Simulation summary

HCl/hydroxylated Y$_{2}$O$_{3}$(111) (bixbyite, 1.0 HCl per nm² adsorbed on a surface with 3.1 bridging OH per nm²), surface area of 1.94 nm² per cell | r2SCAN+rVV10 (remark: a rebuilt layer, which a real surface needn't reach; from a provisional projection) | mean ICOHP of the intact back bonds to Y before the modification (surface O bonded to 1 H of the added atoms): -4.42 eV | mean ICOHP of the intact back bonds to Y after the modification (surface O bonded to 1 H of the added atoms): -2.55 eV